Q: What does HSE give for rutile magnesium fluoride in P4$_2$/mnm?
A: The calculated band gap E$_g$ is 9.5 eV.
When it is measured, the optical gap is 11.8 eV (single crystal, approximate one-photon absorption edge).